We ran PBEsol on ordered PdNiSi$_{0.5}$Ge$_{1.5}$ in Pm, No. 6 (under biaxial strain of -3% in the (001) plane) and found that its lattice parameter a is 5.320 Å, its b is 3.381 Å, its lattice parameter c is 6.183 Å, its crystallographic density D$_{x}$ is 8.604 g/cm^3, its avg. NN distance r$_{NN}$ is 2.371 Å and its minimum first-shell coordination distance d$_{min}$ of Ge is 2.380 Å.

We ran PBEsol on Pb$_{3}$SnTi$_{2}$O$_{9}$ in P4mm, No. 99 (under biaxial strain of -1.5% in the (001) plane) and found that its lattice parameter a is 3.884 Å, its lattice parameter c is 13.07 Å, its crystallographic density D$_{x}$ is 8.255 g/cm^3, its avg. NN distance r$_{NN}$ is 2.032 Å, its minimum first-shell coordination distance d$_{min}$ of O is 1.767 Å and its longest O bond length in the first coordination shell is 2.441 Å.